crystal	space group	case	method	shortest Zn–Zn distance [Å]
Li4Pt4ZnGa7	#227	large pair separation	PBEsol	5.273